LaSc2NO2 [P-3m1], (11-20) surface, 9.7 Å film by HSE06 → calculated band gap 0.00 eV
BaHfS3 [R-3c] by r²SCAN → calculated band gap 1.51 eV